Within LDA, K2ClI (space group R-3m) is found to have an a of 4.543 Å, a c of 22.53 Å, a mass per unit volume of 2.976 g/cm³ and a mean NN distance of 3.163 Å. Within r²SCAN, Ti2HfMoC4 (space group C2/m) (-1.2% uniaxial strain along [010]) is found to have an a of 10.37 Å, a lattice parameter b of 3.085 Å, a c of 5.417 Å, a mass per unit volume of 8.147 g/cm³, a mean NN distance of 2.177 Å and a smallest first-neighbour distance of hafnium of 2.239 Å. CoRuNi2Ge4 (space group Pm) (+2.4% uniaxial strain along [010]) was studied in PBEsol, where its a equals 5.497 Å, its lattice parameter b equals 3.250 Å, its c equals 6.037 Å, its mass per unit volume equals 8.744 g/cm³, its mean NN distance equals 2.357 Å and its smallest first-neighbour distance of cobalt equals 2.365 Å. TlGaSeTe (space group P3m1) (-3.6% biaxial strain in the (0001) plane) was studied in PBE+D3(BJ), where its a equals 3.947 Å, its c equals 16.98 Å, its mass per unit volume equals 6.968 g/cm³, its mean NN distance equals 2.642 Å and its out-of-plane strain ε⊥ for the (0001) orientation equals 2.389 %.